r2SCAN+rVV10 gives goslarite (ZnSO4·7H2O) a formation enthalpy of -1.2 eV/atom. Experiment gives it a formation enthalpy of -3078.5 kJ/mol for ZnSO4(H2O)7 (goslarite, 298 K).